Calculated properties

- NaCrSe2 (#166), substitutional magnesium on the chromium site (MgCr), 14.3% Mg doping: r2SCAN (remark: doubtful: the moment doesn't fit the electron count, so bands are partly filled on this k-mesh) net spin moment of the cell 17.22 μB, largest spin moment on one atom 2.952 μB
- HfZrGe2O8 (P422): r2SCAN+rVV10 formation energy -2.91 eV per atom